DFT results

Task: estimate the binary-encounter-Bethe (BEB) theory on Hartree-Fock orbitals with an ωB97M-V threshold result for gaseous Y(MeCp)2 (name: bis(methylcyclopentadienyl)yttrium) (remark: not checked against measurements; Hartree-Fock's electronic state may differ from DFT's).
Answer: total EI cross section (8 eV) 2.48 Å², total EI cross section (10 eV) 4.20 Å², total EI cross section (12 eV) 6.28 Å², total EI cross section (15 eV) 9.08 Å², total EI cross section (20 eV) 15.1 Å² and total EI cross section (30 eV) 23.7 Å²

Task: estimate the r2SCAN + transition-state theory result for interstitial molecular H2 in amorphous indium zinc oxide (In:Zn = 1:3) (mean over sites beside voids) (remark: a learned potential made the glass; not checked against measurements).
Answer: log10 of the lowest-barrier reaction rate (per second) from H2 to metal-bound H and hydroxyl at 100 °C in charge state 0 7.9, log10 of the lowest-barrier reaction rate (per second) from H2 to metal-bound H and hydroxyl at 250 °C in charge state 0 9.1 and log10 of the lowest-barrier reaction rate (per second) from H2 to metal-bound H and hydroxyl at 400 °C in charge state 0 9.8

Q: What does scalar-relativistic r2SCAN give for an isolated pair of neutral Ni and Ag atoms (lowest electronic state found, classical scattering by the repulsive part of the potential, Ag striking Ni at rest, by laboratory energy) (remark: not checked against measurements)?
A: The nuclear stopping cross-section εn at an incident energy of 284 eV is 536 eV Å², the nuclear stopping cross-section εn at an incident energy of 851 eV is 1010 eV Å², the nuclear stopping cross-section εn at an incident energy of 2838 eV is 1840 eV Å² and the nuclear stopping cross-section εn at an incident energy of 8513 eV is 3020 eV Å².

Q: What does r2SCAN+rVV10 give for the ligand transfer Cl* + Hacac → acac* + HCl, which hands acac to a top Mg atom (originally bonded to 5 Cl) on MgCl2(10-14) facet (1.56 nm² cell)?
A: The ΔZPE of adsorption before reaction is 0.01 eV and the zero-point contribution to the reaction energy with reactants and products both at infinite separation is -0.15 eV.